Computed values

Formula	Case	Functional	Remark	Result
Si(111) covered by 1 ML H (one per top Si atom)	etch step (*Si)SiCl3 → *SiCl + SiCl2(g) (SiCl2 leaving), 1.15 nm² cell	RPBE//r²SCAN+rVV10	r2SCAN+rVV10 missed its lab check on barriers	activation energy Ea 1.71 eV; energy barrier of the back reaction from the adsorbed products 0.52 eV; maximum energy climb along the path through desorption, from any state to a later one 1.71 eV
α-cristobalite SiO2(101) surface with 4.9 single silanols/nm²	etch step (*O)3SiF + NH3(g) → (*O)2SiF(NH2) + *OH (NH3 breaking the Si-O back bond), 1.63 nm² cell	RPBE//r²SCAN+rVV10	r2SCAN+rVV10 missed its lab check on barriers; a higher saddle may lie on the way	activation energy from the adsorbed state 1.92 eV; transition-state energy relative to the separated reactants 1.45 eV; ΔE‡_rev 0.73 eV